r2SCAN predicts that MgRh2B2 [Fddd] has a R at λ = 450 nm of 47 %, a R at λ = 550 nm of 48 %, a R at λ = 633 nm of 52 % and a R at λ = 650 nm of 51 %.

r2SCAN+rVV10 gives NaCl-type BiEr a R at λ = 450 nm of 42 %, a R at λ = 550 nm of 41 %, a R at λ = 633 nm of 42 % and a R at λ = 650 nm of 42 %.

r2SCAN gives MoZr2B6 [P6/mmm] a R at λ = 450 nm of 44 %, a R at λ = 550 nm of 48 %, a R at λ = 633 nm of 50 % and a R at λ = 650 nm of 52 %.

r2SCAN predicts that Sn2Ni4Sc3 [P-3m1] has a R at λ = 450 nm of 45 %, a R at λ = 550 nm of 42 %, a R at λ = 633 nm of 48 % and a R at λ = 650 nm of 49 %.

r2SCAN predicts that Sr2Cu3Zn2 [C2/m] has a R at λ = 450 nm of 45 %, a R at λ = 550 nm of 58 %, a R at λ = 633 nm of 65 % and a R at λ = 650 nm of 66 %.

r2SCAN gives Al3Ag7La2 [P2/m] a R at λ = 450 nm of 46 %, a R at λ = 550 nm of 56 %, a R at λ = 633 nm of 59 % and a R at λ = 650 nm of 60 %.

r2SCAN gives Y5LaP6 [C2/m] a R at λ = 450 nm of 34 %, a R at λ = 550 nm of 34 %, a R at λ = 633 nm of 36 % and a R at λ = 650 nm of 36 %.

r2SCAN gives AlB [R3m] a R at λ = 450 nm of 75 %, a R at λ = 550 nm of 82 %, a R at λ = 633 nm of 80 % and a R at λ = 650 nm of 80 %.